Computed values

In2IBr (Amm2), 3 + 3 superlattice by r²SCAN => mean electron effective mass 0.34 m_e
bulk Janus 3R-MoSSe by r2SCAN+rVV10 => mean electron effective mass 0.63 m_e
ScGaInN3 (Pm), 1 + 1 superlattice by AM05 => mean electron effective mass 0.21 m_e
CdMgSSe (I212121, No. 24), superlattice, 1/1 stacking by revPBE => mean electron effective mass 0.19 m_e